DFT results

crystal	space group	system	method	remark	result
orthorhombic Sn2TeSe	Pmc2_1	in the Ge2TeSe lattice	DFT (LDA)	-	average DOS within approximately ±0.4 eV of the Fermi level 0.137 states/eV per atom
TiN	-	under biaxial strain of +3.6% in the (001) plane	SCAN	-	frequency of the lowest Γ-point optical mode (negative values denote imaginary frequencies) 431.8 cm^-1
Mg6S2Se3Te	P3m1	-	HSE06@PBE	-	computed bandgap energy 2.14 eV
rhombohedral PbSiCSn	R3m	3 GPa	PET-OMat-S (machine-learned potential)	-	V/N 20.0 A^3/atom
MoZrSe4	P-6m2	-2% biaxial strain in the (0001) plane	rev-vdW-DF2	-	V/N 22.0 A^3/atom
orthorhombic GeSc2Te4	Cccm	-	DFT-PBE	doubtful: the gap is so narrow that the bands may be inverted	electron effective mass 0.35 m_0
GeSi7	Pmm2	at 1 GPa	DFT (LDA)	-	V/N 19.6 A^3/atom
orthorhombic Ta2ZnSn	Pmmm	under biaxial strain of +0.8% in the (001) plane	PET-OMAD-S (machine-learned potential)	-	E_strain 1.955 meV/atom; direction-averaged in-plane stress σ_ip (positive for tension) 2.462 GPa
rhombohedral InGa3Sb4	R3m	-	DFT (LDA)	without LO-TO splitting	maximum zone-center phonon frequency (no LO-TO splitting) 218 cm^-1
rhombohedral BiMn2AsO6	R3	-	DFT-PBE	-	ΔH_f -1.39 eV per atom
tetragonal Ba3In2O6	I4/mmm	-	MACE-MPA-0 (machine-learned potential)	-	incompressibility 84 GPa
Cd2Bi2Te5	P-3m1	-0.75% uniaxial strain along [1-100]	rev-vdW-DF2	doubtful	average DOS within approximately ±0.2 eV of the Fermi level 0.095 states/eV per atom